At the PBE level, cubic ordered Zr₀.₇₅Ti₀.₂₅N [#221] shows an electronic DOS in a window of about ±0.4 eV centered on the Fermi energy of 0.391 states/eV per atom.
According to r²SCAN+rVV10, hexagonal AlHf [#187] has an electronic DOS in a window of about ±0.4 eV centered on the Fermi energy of 0.875 states/eV per atom.
According to PBEsol, a Hf_Nb⁰ center in monoclinic C₅Hf₃Nb₂ [#12] (supercell of 30 atoms) (remark: doubtful: it relaxed to a cell whose proportions differ from the given one's by over 8%) has an electronic DOS in a window of about ±0.4 eV centered on the Fermi energy of 0.258 states/eV per atom.
At the PBE level, a V_Ta⁰ center in hexagonal N₃Nb₂Ta [#187] (supercell of 24 atoms) shows an electronic DOS in a window of about ±0.4 eV centered on the Fermi energy of 0.277 states/eV per atom.
At the PBEsol+D3(BJ) level, H substituting for O in α-SnO [P4/nmm] (under -0.75% of biaxial strain in the (001) plane, 25% H) shows an electronic DOS in a window of about ±0.4 eV centered on the Fermi energy of 0.307 states/eV per atom.
At the WC+SOC level, C54 TiSi2 [Fddd] shows an electronic DOS in a window of about ±0.4 eV centered on the Fermi energy of 0.351 states/eV per atom.
At the rev-vdW-DF2 level, TiPtSe4 [P-3m1] shows an electronic DOS in a window of about ±0.4 eV centered on the Fermi energy of 0.305 states/eV per atom.
At the PBE level, Fe substituting for Cu in CuCr2Se4 [I41/amd] (1 in 4) shows an electronic DOS in a window of about ±0.4 eV centered on the Fermi energy of 0.408 states/eV per atom, a spin polarisation in the vicinity of the Fermi level of 33.65 %, a net spin magnetization integrated over the cell of 25.31 μ_B and a highest spin magnetic moment among all atomic sites of 2.977 μ_B.
According to LDA+SOC, a Si_P center in orthorhombic ordered TaAs₀.₅P₀.₅ [#44] (20% Si doping, -1% biaxial strain in the (001) plane ({001} in the parent tetragonal cell)) has an electronic DOS in a window of about ±0.4 eV centered on the Fermi energy of 0.278 states/eV per atom.
According to PBEsol, a V_Ba⁰ center (4-fold site) in rhombohedral Au₂Ba₃ [#148] (supercell of 30 atoms) has an electronic DOS in a window of about ±0.4 eV centered on the Fermi energy of 0.803 states/eV per atom.
At the r2SCAN level, a Zr_Hf center in HfOs₂ Laves phase (substitution level 1/12) shows an electronic DOS in a window of about ±0.4 eV centered on the Fermi energy of 0.826 states/eV per atom.
According to GFN1-xTB (tight binding), B substituting for C (site 2 of 2) in Si2CGe [P3m1] (12.5% B) has an electronic DOS in a window of about ±0.4 eV centered on the Fermi energy of 0.090 states/eV per atom.
According to WC, orthorhombic CN₃Nb₄ [#42] has an electronic DOS in a window of about ±0.4 eV centered on the Fermi energy of 0.347 states/eV per atom.
According to PBE, a Gaᵢ⁰ center in hexagonal As₃GaTi₂ [#187] (supercell of 24 atoms) (remark: doubtful: the cells may differ in a second way, such as a distortion that only some of them made, so their differences needn't come from the stated change) has an electronic DOS in a window of about ±0.4 eV centered on the Fermi energy of 0.479 states/eV per atom.
According to vdW-DF2, a C_N center (next to 6 Ti) in rhombohedral Cr₂N₅Ti₃ [#166] (doped with 6.67% carbon) (remark: not the ground state) has an electronic DOS in a window of about ±0.4 eV centered on the Fermi energy of 0.394 states/eV per atom, a spin polarisation in the vicinity of the Fermi level of 8.43 %, a net spin magnetization integrated over the cell of 15.13 μ_B and a highest spin magnetic moment among all atomic sites of 2.509 μ_B.
At the PBE level, trigonal GaIn₂Sb₃ [#156] (remark: doubtful) shows an electronic DOS in a window of about ±0.4 eV centered on the Fermi energy of 0.043 states/eV per atom.